DFT results

With DD-r2SCAN + one-dimensional multiphonon theory with HSE06 coupling, we obtain for the Mn_Si defect in N₂OSi₂ in Cmc2₁, orthorhombic (net spin 2 μB at charge +1 and 3 μB at charge 0) (remark: such values missed their lab check badly, and real capture can be far faster) a σ_p (direct multiphonon, 300 K, q = 0) of 5.5e-16 cm². With hybrid DFT (HSE06), we obtain for the C_B-Mg_B complex in h-BN in P6₃/mmc, hexagonal (at the measured lattice, charge -1, spin 1/2, about C1 symmetry, nucleus: Mg with 4 N at 1.88 to 2.23 Å, part of the defect, 2.75 Å from the atom with the most spin) (remark: this charge is never the stable one) a ²⁵Mg quadrupolar coupling constant C_Q of 9.08 MHz, an electric field gradient asymmetry parameter of 0.64, a ∫(ρ↑ − ρ↓) dV over the atom's Voronoi cell of 0.023 electrons, a s-projected spin magnetization within the atom's PAW sphere of 0.003 electrons, a l = 1 component of the spin population in the atom's PAW sphere of 0.004 electrons and a d-orbital spin population in the atom's PAW sphere of 0.001 electrons. Calculations on InN:Se (P6_3mc, N_Se = 4.5×10²⁰ cm⁻³, substitutional on 1.39% of the N sublattice) (periodic array of neutral dopants, at the undoped r2SCAN lattice, no spin-orbit coupling) with TASK on r2SCAN geometries (remark: the same calculation in HSE06 missed its lab check) yield a BM shift (undoped host, RBA, same electron density n) of 1.279 eV, an optical effective mass of the undoped host in the rigid-band approximation at the same electron concentration of 0.308 m0 and a bare plasma energy for the same number of electrons in the rigid bands of the undoped host of 1.41 eV. Calculations on H loss from adsorbed NH₃ to give NH₂* and H* on Ru(101̄5) after preadsorption of 1.8 C5H5 per nm² (1.69 nm² cell) with harmonic transition-state theory on RPBE//rev-vdW-DF2 yield a log10(k_f/s⁻¹) at 200 °C of 4.0, a log10(k_f/s⁻¹) at 300 °C of 5.6, a log10(k_f/s⁻¹) at 400 °C of 6.6 and a 300 °C reverse rate constant per site at unit coverages, log10(k/s⁻¹) of -1.2. With hybrid DFT (HSE06), we obtain for Al on Sc's site next to N on O's site in cubic Sc2O3 in Ia-3 (in its lowest form at each charge) (remark: the supercell may bias an open shell's anisotropy; not checked against measurements) a lowest (most negative or least positive) strain derivative of the formation energy among defect orientations, (001) biaxial tension, q = 0 of 53 meV/%, a biaxial strain coefficient of the defect formation energy ((001) plane, tensile positive), highest value over all orientations, charge state 0 of 105 meV/%, a strain derivative of the defect formation energy for uniaxial stress along [110] (tensile strain positive), charge state 0, minimum over defect orientations of 4 meV/% and a strain sensitivity of the defect formation energy under [110] uniaxial tensile stress, signed maximum over orientations (q = 0) of 41 meV/%. With r2SCAN with semicore states, we obtain for an In atom (bonded to 6 O at 2.11 to 2.26 Å) in amorphous In-Ga-Zn-O (In:Ga:Zn = 10:1:1) (defect-free, quenched sample 5) (remark: such values missed their lab check, which had only other elements; a learned potential made the glass) a ¹¹⁵In NMR quadrupolar coupling parameter C_Q of -168 MHz. Calculations on the transition state of the gas-phase protolysis Sn(N(CH3)2)4 + N2H4 → Sn(N(CH3)2)3(NH2NH) + HN(CH3)2 (singlet path) with ωB97X-D3(BJ) yield an imaginary frequency magnitude of 1250 cm^-1 and a Hirshfeld charge of the first reactant fragment of 0.05 e. With r2SCAN ΔSCF on r2SCAN+rVV10 geometries, we obtain for a surface O atom (bonded to 2 Hf; 0.1 Å below the adsorbate-free surface's top heavy atom) beside intact adsorbed RuCp2 on bare m-HfO₂(001) surface (coverage 0.95 per nm²) (remark: its lab check passed, but had no case like this; the surface is metastable, as it has a lower form; a bond of the surface opens) an O 1s binding energy (referenced to the vacuum level of the adsorbate-free surface, calibrated to one measured line) of 534.84 eV, a XPS chemical shift of O 1s from the substrate component of -1.21 eV, an initial-state contribution to the substrate-referenced oxygen 1s binding-energy shift of -1.15 eV and a final-state (screening) contribution to the O 1s binding energy shift from the substrate line of -0.06 eV.